First-principles data

We ran r²SCAN on a (010) thin film of Ag3Pt (thickness ≈ 8 Å, indexed as {110} in the underlying cubic cell) (remark: doubtful) and found that its density of states within about 0.2 eV of the Fermi level is 0.209 states/eV per atom.

When the (10-11) facet of Ni3Ge2 (R-3m) (film thickness 8.3 Å) is calculated with HSE, the density of states within about 0.2 eV of the Fermi level is 0.380 states/eV per atom.

When the (10-10) surface of LiTl2TiCl6 (R-3) (8.0 Å film) is calculated with GGA-PBEsol, the density of states within about 0.2 eV of the Fermi level is 0.556 states/eV per atom, the spin polarisation near the Fermi level is 99.97 % and the largest spin moment on one atom is 1.028 μB.

We ran MS-PBEl on the (100) surface of Pt3Pd7 (C2/m) (20.6 Å film) and found that its density of states within about 0.2 eV of the Fermi level is 1.850 states/eV per atom.

When a freestanding sheet of RuS (P4/nmm) (1L nanosheet) is calculated with r2SCAN+rVV10+SOC, the density of states within about 0.2 eV of the Fermi level is 0.267 states/eV per atom.

When Pt2YBa (P4/mmm) is calculated with HSE12, the density of states within about 0.2 eV of the Fermi level is 0.345 states/eV per atom and the mean Fermi velocity is 8.320 10⁵ m/s.

When PdTa2 (Fmmm) is calculated with HSE12, the density of states within about 0.2 eV of the Fermi level is 0.614 states/eV per atom and the mean Fermi velocity is 5.663 10⁵ m/s.

We ran HSE on the (100) facet of ordered In0.75Al0.25Sb (C2/m) (film thickness 21.0 Å) and found that its density of states within about 0.2 eV of the Fermi level is 0.397 states/eV per atom.

We ran v2-sregTM on the (11-20) facet of Ti4C2AsP (P-6m2) (film thickness 4.7 Å) (remark: doubtful) and found that its density of states within about 0.2 eV of the Fermi level is 0.481 states/eV per atom.

When Mo5Ta (P-3m1) is calculated with r2SCAN+SOC, the density of states within about 0.2 eV of the Fermi level is 0.497 states/eV per atom.

We ran HSE on the (100) facet of Ag8AuPt2 (C2/m) (film thickness 14.0 Å) (remark: doubtful) and found that its density of states within about 0.2 eV of the Fermi level is 0.269 states/eV per atom.

We ran r²SCAN on the (100) surface of Ir3Rh (I4/mmm) (3.8 Å film) and found that its density of states within about 0.2 eV of the Fermi level is 1.860 states/eV per atom.

When the (110) surface of CaYAuSn (F-43m) (12.9 Å film) is calculated with HSE, the density of states within about 0.2 eV of the Fermi level is 0.264 states/eV per atom.

We ran r²SCAN on the (11-20) facet of AlPd6Ba2Sb (R-3m) (film thickness 6.8 Å) (remark: doubtful: the cells may differ in a second way, such as a distortion that only some of them made, so their differences needn't come from the stated change) and found that its density of states within about 0.2 eV of the Fermi level is 0.385 states/eV per atom.

We ran r2SCAN+rVV10 on the (110) facet of Al5AgNi4 (P4/mmm) (film thickness 6.1 Å) and found that its density of states within about 0.2 eV of the Fermi level is 0.438 states/eV per atom.

We ran r²SCAN on the (001) facet of GaTi4S8 (F-43m) (film thickness 9.8 Å) and found that its density of states within about 0.2 eV of the Fermi level is 0.488 states/eV per atom.

When the (10-10) facet of In3Se (R-3m) (film thickness 4.5 Å) is calculated with r2SCAN+D3(BJ), the density of states within about 0.2 eV of the Fermi level is 0.249 states/eV per atom.

When InNb5 (P4/mmm) is calculated with optB88-vdW, the density of states within about 0.2 eV of the Fermi level is 0.784 states/eV per atom.

We ran HSE on the (010) surface of Au3Sn2Bi (P21/m) (8.4 Å film) and found that its density of states within about 0.2 eV of the Fermi level is 0.349 states/eV per atom.

We ran r2SCAN+SOC on the (110) facet of AlMoWTi (F-43m) (film thickness 8.8 Å) and found that its density of states within about 0.2 eV of the Fermi level is 0.654 states/eV per atom.

We ran GGA-PBEsol on the (100) surface of BaMn2Bi2 (I4/mmm) (4.5 Å film) (remark: not the ground state) and found that its density of states within about 0.2 eV of the Fermi level is 0.812 states/eV per atom, its spin polarisation near the Fermi level is -32.69 % and its largest spin moment on one atom is 3.662 μB.

When the (110) facet of ZnPt2Si2 (C2/m) (film thickness 8.2 Å) is calculated with r²SCAN, the density of states within about 0.2 eV of the Fermi level is 0.253 states/eV per atom.

We ran GGA-PBEsol on the (10-11) surface of Ir2Pd3 (R-3m) (9.4 Å film) and found that its density of states within about 0.2 eV of the Fermi level is 1.399 states/eV per atom.

When the (110) facet of ordered Hf0.2Ti0.8C (I4/mmm) (film thickness 4.4 Å) is calculated with GGA-PBEsol (remark: doubtful), the density of states within about 0.2 eV of the Fermi level is 0.188 states/eV per atom.

We ran r²SCAN on the (100) facet of Nb2S (C2/m) (film thickness 13.6 Å) and found that its density of states within about 0.2 eV of the Fermi level is 0.496 states/eV per atom.

We ran r²SCAN on GaNiRuMg (F-43m) and found that its density of states within about 0.2 eV of the Fermi level is 0.376 states/eV per atom and its mean Fermi velocity is 5.956 10⁵ m/s.

We ran GGA-PBEsol on the (010) surface of Ag2Nb3Se6Te (Amm2) (5.1 Å film) and found that its density of states within about 0.2 eV of the Fermi level is 0.444 states/eV per atom.

When the (10-10) facet of InZnPd4Sc2 (R-3m) (film thickness 5.2 Å) is calculated with HSE, the density of states within about 0.2 eV of the Fermi level is 0.355 states/eV per atom.

We ran r2SCAN+SOC on the (11-20) surface of Ru (R-3m) (4.0 Å film) and found that its density of states within about 0.2 eV of the Fermi level is 1.410 states/eV per atom.

When the (11-20) facet of GaPt6Ba2As (R-3m) (film thickness 13.4 Å) is calculated with r2SCAN+SOC, the density of states within about 0.2 eV of the Fermi level is 0.441 states/eV per atom.

When the (001) facet of Bi4Ti (C2/c) (film thickness 9.0 Å) is calculated with HISS, the density of states within about 0.2 eV of the Fermi level is 0.464 states/eV per atom.

We ran GGA-PBEsol on the (101) facet of ZnCaBa4 (P4/mmm) (film thickness 8.0 Å) and found that its density of states within about 0.2 eV of the Fermi level is 1.926 states/eV per atom.